Formula; Functional; Energy from the start [eV]
Si: silicon with 2 Si added, in charge state +2, structure 8544f8; PBEsol; -0.85